* bare (111)-oriented iridium surface, C atom (in C8H20N2Si; bonded to N and 3 C; C-N 1.49 Å, C-C 1.53 Å) of reacted SiH2(NHtBu)2 (split into C8H20N2Si (on Ir) and 2 × H (on Ir)), surface concentration Γ = 0.63 nm⁻²: r²SCAN ΔSCF on r²SCAN+rVV10 geometries (remark: its lab check passed, but had no case like this; other products may be lower; a charge-transfer final state, so the main line may lie higher) binding energy of the C 1s photoemission line (zero at the Fermi level, calibrated using one measured line) 285.70 eV
* (101)-oriented α-cristobalite SiO2 with a single-silanol surface concentration of 4.9 × 10¹⁴ cm⁻², C atom (in C3H8O2V; bonded to H, O and 2 C) of the adsorbed product of the step O-VO(OiPr)2* → O-VHO(OiPr)* + Me2C=O (earlier: VO(OiPr)3 binds at O-H and loses OiPr as iPrOH), surface concentration Γ = 0.61 nm⁻²: r²SCAN ΔSCF on r²SCAN+rVV10 geometries (remark: its lab check passed, but had no case like this; the product may have lower forms) binding energy Eb of the carbon 1s level with respect to the vacuum level of the surface without adsorbates (calibrated to one measured line) 292.18 eV
* hydroxylated m-ZrO2(-111) at a bridging OH coverage of 4.5 nm⁻², C atom (bonded to H, O and C, and to O of the surface) of intact adsorbed benzaldehyde, surface concentration Γ = 0.75 nm⁻²: HSE06 ΔSCF on r²SCAN+rVV10 geometries (remark: its lab check passed, but had no case like this; a bond of the surface opens) binding energy Eb of the carbon 1s level with respect to the vacuum level of the surface without adsorbates (calibrated to one measured line) 292.74 eV
* hydroxylated (0001) surface of α-Al2O3 with a bridging OH density of 15.3 nm⁻², C atom (bonded to H and 3 C; one of 3 alike) of intact adsorbed Al(iBu)3, surface concentration Γ = 0.73 nm⁻²: PBEsol ΔSCF on r²SCAN+rVV10 geometries (remark: its lab check passed, but had no case like this) binding energy Eb of the carbon 1s level with respect to the vacuum level of the surface without adsorbates (calibrated to one measured line) 288.78 eV
* bare (110)-oriented molybdenum surface, C atom (bonded to 3 H and C; one of 6 alike) of intact adsorbed SiH2(NHtBu)2, surface concentration Γ = 0.65 nm⁻²: RPBE ΔSCF on r²SCAN+rVV10 geometries (remark: its lab check passed, but had no case like this; at best metastable, as a reacted form is lower) binding energy of the C 1s photoemission line (zero at the Fermi level, calibrated using one measured line) 284.67 eV
* clean monoclinic HfO2(001) slab, C atom (bonded to 3 H and Al; C-Al 1.95 Å) of intact adsorbed AlMe3, surface concentration Γ = 0.95 nm⁻²: PBEsol ΔSCF on r²SCAN+rVV10 geometries (remark: its lab check passed, but had no case like this; the surface is metastable, as it has a lower form; at best metastable, as a reacted form is lower) binding energy Eb of the carbon 1s level with respect to the vacuum level of the surface without adsorbates (calibrated to one measured line) 288.53 eV
* pristine TiN(100), C atom (in C2H5; bonded to 2 H and C, and to Ti of the surface) of the adsorbed product of the step GaEt3 → GaEt2* + Et*, surface concentration Γ = 0.86 nm⁻²: RPBE ΔSCF on r²SCAN+rVV10 geometries (remark: its lab check passed, but had no case like this; the product may have lower forms) binding energy of the C 1s photoemission line (zero at the Fermi level, calibrated using one measured line) 283.27 eV
* bare (111)-oriented copper surface, C atom (bonded to 2 H, C and P) of intact adsorbed BuPO3H2, surface concentration Γ = 0.67 nm⁻²: RPBE ΔSCF on r²SCAN+rVV10 geometries (remark: its lab check passed, but had no case like this) binding energy of the C 1s photoemission line (zero at the Fermi level, calibrated using one measured line) 285.15 eV
* bare (110)-oriented tungsten surface, C atom (bonded to 3 H and N, and to W of the surface) of intact adsorbed Ta(NMe2)5, surface concentration Γ = 0.88 nm⁻²: PBEsol ΔSCF on r²SCAN+rVV10 geometries (remark: its lab check passed, but had no case like this; partly dissociated, with a bond stretched by over 18%; at best metastable, as a reacted form is lower) binding energy of the C 1s photoemission line (zero at the Fermi level, calibrated using one measured line) 285.29 eV
* β-Si3N4 (0001) surface without adsorbates, C atom (bonded to N and 3 C; C-N 1.50 Å, C-C 1.53 Å) of intact adsorbed W(NtBu)2(NMe2)2, surface concentration Γ = 0.67 nm⁻²: HSE06 ΔSCF on r²SCAN+rVV10 geometries (remark: its lab check passed, but had no case like this; the surface is metastable, as it has a lower form; partly dissociated, with a bond stretched by over 18%) binding energy Eb of the carbon 1s level with respect to the vacuum level of the surface without adsorbates (calibrated to one measured line) 291.52 eV